Computed values

Compound	Case	Functional	Remark	¹¹B nuclear quadrupole coupling eQV_zz/h [MHz]
zinc blende BN	(C_N + V_B) complex, charge 0, spin 1, about C3v symmetry, nucleus: B with 4 N at 1.53 to 1.58 Å, 1.53 Å from the atom with the most spin, mean of 3 alike	DD-PBE0 on HSE06 geometries	the sign means little, as η is near 1	0.29